Calculated properties

Within r2SCAN on r2SCAN+rVV10 geometries, one NH3 molecule in densified a-SiO₂ (remark: not checked against measurements; the glass is a bond-switching model; in some cells a lower path may be missing, or one of the path's saddles is unconfirmed, so the barrier may be too low) is found to have an activation energy for permeation, from the gas phase to the top of the easiest path through the glass (median of 5 cells) of 1.21 eV and a migration barrier from the lowest-energy site to the highest saddle point on the most favorable path through the glass, median across 5 simulation cells of 1.56 eV.
One He atom in amorphous HfAl2O5 (at one cell's bottleneck, in a ring of 2 Al, 3 Hf and 5 O atoms, centred 1.63 Å from the nearest atom of the undisturbed glass, closest contact He to O 1.99 Å) was studied in rev-vdW-DF2 on r2SCAN+rVV10 geometries (remark: not checked against measurements; a learned potential made the glass), where its permeation barrier (highest point on the lowest-barrier path through the glass, relative to the free gas) equals 1.70 eV and its migration energy Em (deepest site to the peak of the lowest-barrier path across the glass) equals 1.37 eV.
Within r2SCAN on r2SCAN+rVV10 geometries, one HCl molecule in organosilicate glass (SiCOH) with CH2 as a quarter of its bridges (modelled as Si32C16O48H32) (at one cell's bottleneck, in a ring of 9 Si, 3 C and 6 O atoms, centred 2.11 Å from the nearest atom of the undisturbed glass, closest contact H to O 1.87 Å) (remark: not checked against measurements; the glass is a bond-switching model; the top is approximate, as no saddle converged) is found to have a permeation barrier (highest point on the lowest-barrier path through the glass, relative to the free gas) of 0.91 eV and a migration energy Em (deepest site to the peak of the lowest-barrier path across the glass) of 1.13 eV.
Within r2SCAN+rVV10, one Kr atom in hydrogenated amorphous silicon nitride (SiN:H) with 20% H (modelled as Si44N62H26) (at one cell's bottleneck, in a ring of 8 Si and 8 N atoms, centred 1.32 Å from the nearest atom of the undisturbed glass, closest contact Kr to H 2.33 Å) (remark: not checked against measurements; the glass is a bond-switching model) is found to have a permeation barrier (highest point on the lowest-barrier path through the glass, relative to the free gas) of 3.65 eV, a migration energy Em (deepest site to the peak of the lowest-barrier path across the glass) of 3.19 eV and a zero-point energy correction to the permeation barrier of 0.02 eV.
One Ar atom in non-crystalline HfO₂ (at the bottleneck of one simulation cell, within a ring of 4 Hf and 4 O, centered 1.78 Å from the nearest atom of the unperturbed glass, shortest contact Ar···O 2.40 Å) was studied in rev-vdW-DF2 on r2SCAN+rVV10 geometries (remark: not checked against measurements; a learned potential made the glass; bonds of the glass change; a lower path may be missing), where its permeation barrier (highest point on the lowest-barrier path through the glass, relative to the free gas) equals 5.27 eV and its migration energy Em (deepest site to the peak of the lowest-barrier path across the glass) equals 3.53 eV.
Within r2SCAN on r2SCAN+rVV10 geometries, one H2 molecule in amorphous Al2O3 (at one cell's bottleneck, in a ring of 4 Al and 4 O atoms, centred 1.73 Å from the nearest atom of the undisturbed glass, closest contact H to Al 1.83 Å) (remark: not checked against measurements; a learned potential made the glass) is found to have a permeation barrier (highest point on the lowest-barrier path through the glass, relative to the free gas) of 2.38 eV and a migration energy Em (deepest site to the peak of the lowest-barrier path across the glass) of 2.18 eV.
One Ne atom in fluorosilicate glass (SiOF) with 7% F (modelled as Si36F8O68) (at one cell's bottleneck, in a ring of 7 Si and 7 O atoms, centred 2.04 Å from the nearest atom of the undisturbed glass, closest contact Ne to O 2.49 Å) was studied in PBE0-D3(BJ) on r2SCAN+rVV10 geometries (remark: not checked against measurements; the glass is a bond-switching model), where its permeation barrier (highest point on the lowest-barrier path through the glass, relative to the free gas) equals 0.33 eV and its migration energy Em (deepest site to the peak of the lowest-barrier path across the glass) equals 0.39 eV.
One HF molecule in amorphous SiOCN containing 11 atomic percent hydrogen (modeled as Si₄₀O₄₀N₁₈C₁₀H₁₄) was studied in PBE0-D3(BJ) on r2SCAN+rVV10 geometries (remark: not checked against measurements; the glass is a bond-switching model; for the intact gas, which may also react with the glass; in some cells one of the path's saddles is unconfirmed, so the barrier may be too low, or the gas only turns or shifts at the saddle), where its activation energy for permeation, from the gas phase to the top of the easiest path through the glass (median of 5 cells) equals -0.12 eV and its migration barrier from the lowest-energy site to the highest saddle point on the most favorable path through the glass, median across 5 simulation cells equals 0.66 eV.
Within r2SCAN+rVV10, one CH4 molecule in P-doped amorphous SiO2 (PSG) with eight Si atoms for every P atom (simulation cell Si₃₂P₄O₇₄) (diffusion bottleneck in a single cell, its center 2.08 Å from the closest atom of the guest-free glass, closest contact d(H–O) = 2.08 Å) (remark: not checked against measurements; the glass is a bond-switching model) is found to have a permeation barrier (highest point on the lowest-barrier path through the glass, relative to the free gas) of 1.14 eV, a migration energy Em (deepest site to the peak of the lowest-barrier path across the glass) of 1.48 eV and a zero-point energy correction to the permeation barrier of 0.13 eV.
One CH4 molecule in amorphous hydrogenated silicon with 10 at.% hydrogen content (simulated as H₁₂Si₁₀₈) (bottleneck of one simulation box, all-Si ring of size 16, nearest atom of the unperturbed glass 1.46 Å from the center, minimum guest–host separation r(H···H) = 1.82 Å) was studied in r2SCAN on r2SCAN+rVV10 geometries (remark: not checked against measurements; a learned potential made the glass), where its permeation barrier (highest point on the lowest-barrier path through the glass, relative to the free gas) equals 2.43 eV and its migration energy Em (deepest site to the peak of the lowest-barrier path across the glass) equals 1.92 eV.
Within PBE0-D3(BJ) on r2SCAN+rVV10 geometries, one H2O molecule in amorphous silicon nitride with excess silicon and 13 at.% incorporated H (SiN:H, simulated as Si₅₂N₅₆H₁₆) (remark: not checked against measurements; the glass is a bond-switching model; for the intact gas, which may also react with the glass; may be too low, as a cell with no path isn't counted) is found to have a barrier to permeation (highest point of the easiest path through the glass, relative to the free gas, median from one cell) of 4.18 eV and a barrier to diffusion (highest point of the easiest path through the glass, relative to the lowest site, median from one cell) of 4.75 eV.
Within r2SCAN on r2SCAN+rVV10 geometries, one Ar atom in non-crystalline Si₄O₅N₂ (remark: not checked against measurements; a learned potential made the glass) is found to have an activation energy for permeation, from the gas phase to the top of the easiest path through the glass (median of 5 cells) of 2.42 eV and a migration barrier from the lowest-energy site to the highest saddle point on the most favorable path through the glass, median across 5 simulation cells of 2.47 eV.
Within PBE0-D3(BJ) on r2SCAN+rVV10 geometries, one NO molecule in amorphous Si₂₈B₆P₄O₇₅ (BPSG, 3 B : 2 P : 14 Si) (at the bottleneck of one simulation cell, in a ring of 4 Si, 1 B, 2 P and 7 O atoms, centered 1.88 Å from the nearest atom of the unperturbed glass, shortest contact N–O 2.33 Å) (remark: not checked against measurements; the glass is a bond-switching model; the search can miss sites where the gas takes an electron or reacts) is found to have a permeation barrier (highest point on the lowest-barrier path through the glass, relative to the free gas) of 1.18 eV and a migration energy Em (deepest site to the peak of the lowest-barrier path across the glass) of 1.48 eV.
Within PBE0-D3(BJ) on r2SCAN+rVV10 geometries, one H2O molecule in H-free a-SiO_xC_y with 9 at.% C (cell composition Si₄₂C₁₀O₆₄) (at the bottleneck of one simulation cell, within a ring of 9 Si and 9 O, centered 2.36 Å from the nearest atom of the unperturbed glass, shortest contact H···O 1.71 Å) (remark: not checked against measurements; the glass is a bond-switching model; for the intact gas, which may also react with the glass) is found to have a permeation barrier (highest point on the lowest-barrier path through the glass, relative to the free gas) of 0.02 eV and a migration energy Em (deepest site to the peak of the lowest-barrier path across the glass) of 0.77 eV.
Within rev-vdW-DF2 on r2SCAN+rVV10 geometries, one triplet O2 molecule in porous organosilicate glass (SiCOH) with two methyl groups to three Si (modelled as Si27C18O45H54) (at one cell's bottleneck, centred 2.66 Å from the nearest atom of the undisturbed glass, closest contact O to H 2.69 Å) (remark: not checked against measurements; the glass is a bond-switching model; the search can miss sites where the gas takes an electron or reacts; the top is approximate, as no saddle converged) is found to have a permeation barrier (highest point on the lowest-barrier path through the glass, relative to the free gas) of -0.11 eV and a migration energy Em (deepest site to the peak of the lowest-barrier path across the glass) of 0.08 eV.
Within r2SCAN+rVV10, one Ar atom in hydrogenated amorphous silicon carbonitride (SiCN:H) with 39% H (modelled as Si36N22C28H54) (remark: not checked against measurements; the glass is a bond-switching model; in some cells the top is approximate, as no saddle converged) is found to have an activation energy for permeation, from the gas phase to the top of the easiest path through the glass (median of 5 cells) of 0.60 eV, a ZPVE-corrected permeation energy barrier (top of the easiest percolation path through the glass, free gas taken as zero, median over 5 cells) of 0.62 eV, a migration barrier from the lowest-energy site to the highest saddle point on the most favorable path through the glass, median across 5 simulation cells of 0.75 eV and a diffusion barrier including zero-point energy, from the lowest-energy site to the top of the easiest path through the glass (median over 5 cells) of 0.76 eV.